DFT results

[PET-OMAD-S (machine-learned potential)] monoclinic ordered InBr₀.₆I₀.₄ [C2/m]: G_Hill = 4.52 GPa, VRH Young's modulus = 12.38 GPa, highest Γ-point phonon frequency of the simulation cell = 93.19 cm⁻¹, Hill-averaged Poisson ratio = 0.370, polycrystalline longitudinal sound velocity = 2.109 km s⁻¹, transverse elastic wave velocity in the polycrystal = 0.958 km s⁻¹
[r²SCAN] rhombohedral Ca₂LaBiO₆ [R3̄]: volume = 15.4 Å³/atom
[PBEsol] triclinic Zn₆S₂TeSe₃ [P1]: E_f = -0.66 eV atom⁻¹
[SevenNet-0 (machine-learned potential)] Tl2SiSe3 [P-1], -0.8% biaxial strain in the (001) plane: strain energy Es = 0.216 meV/atom, mean in-plane normal stress in the tension-positive convention = -0.120 GPa
[r²SCAN] Ga3Al2As3P2 [Cm]: volume = 21.8 Å³/atom
[HISS] hexagonal NiSn [P6₃/mmc], using the PtSn cell parameters: calculated band gap = 0.00 eV
[PBEsol] monoclinic Na₂TlInBr₄ [P2/m]: static dielectric constant = 13.5
[SevenNet-0 (machine-learned potential)] cubic AgTeF₆ [Fm3̄m]: G_Hill = 9.69 GPa, VRH Young's modulus = 26.46 GPa, elastic constant C11 = 63.81 GPa, elastic constant C12 = 17.12 GPa, elastic constant C44 = 4.87 GPa, Hill-averaged Poisson ratio = 0.365
[PBEsol] rhombohedral NaTaN₂ [R3̄m]: compression modulus = 143 GPa
[r2SCAN+D3(BJ)] monoclinic cadmium metastannate [P2₁/m], [010] axis strained uniaxially by -0.75%: volume = 14.8 Å³/atom
[r²SCAN] orthorhombic LuY₂N₃ [Imm2]: hole effective mass (harmonic mean over directions) = 1.488 m_e
[vdW-DF3-opt1] SrGa2Bi [P4/mmm] (remark: doubtful): avg. Fermi velocity vF = 5.766 10⁵ m/s
[N12] InGa4P4Sb [Cm]: E_f = -0.29 eV atom⁻¹
[HSE06] orthorhombic Ti₃Co [Immm], applied [100]–[001] shear of +1.5% (remark: without LO-TO splitting): highest-frequency Γ mode without LO–TO splitting = 306 cm⁻¹
[N12] tetragonal Zr₂Co [I4/mmm] (remark: without LO-TO splitting): highest-frequency Γ mode without LO–TO splitting = 230 cm⁻¹
[r²SCAN] AgCu3Al2 [P3m1]: density of states N(E) averaged over approximately EF ± 0.2 eV = 0.295 states/eV per atom, direction-averaged Drude plasma frequency = 7.356 eV, ħω_p,ab = 7.096 eV, Drude plasma frequency for light polarized along c = 7.850 eV, direction-averaged ρλ = 9.496 10⁻¹⁶ Ω m², resistivity–mean free path product in the basal plane = 9.332 10⁻¹⁶ Ω m²
[MS1] tetragonal Sc₃Pt₂In [P4/mmm]: volume = 19.4 Å³/atom
[PET-OMAD-S (machine-learned potential)] rhombohedral Ba₂AgAs [R3̄m]: compression modulus = 23 GPa
[HSE06] trigonal ordered MoS₀.₅SeTe₀.₅ [P3m1] (remark: doubtful: it includes the strain energy of another functional's geometry): E_f = -0.40 eV atom⁻¹
[PBEsol] CaSr2As2 [P-3m1] (remark: without LO-TO splitting): highest-frequency Γ mode without LO–TO splitting = 170 cm⁻¹
[PET-OMat-S (machine-learned potential)] hexagonal Lu₄SnC₂As [P6̄m2]: elastic constant C44 = 50.12 GPa, Hill-averaged Poisson ratio = 0.252, polycrystalline longitudinal sound velocity = 4.052 km s⁻¹, transverse elastic wave velocity in the polycrystal = 2.334 km s⁻¹, Debye temperature from elastic constants = 284.6 K
[HSE06] hexagonal BaCdOPo [P6₃mc], ε_biax = +2.25% in the (101̄0) plane: calculated band gap = 1.28 eV
[HSE06] tetragonal IrCuGa₄ [P4/mmm]: density of states N(E) averaged over approximately EF ± 0.2 eV = 0.404 states/eV per atom
[mTASK] orthorhombic Cu₂CdHfSe₂Te₂ [Fmm2]: calculated band gap = 1.26 eV